When CaSc2HfO6 [R-3] is calculated with BLYP, the formation energy is -3.66 eV/atom.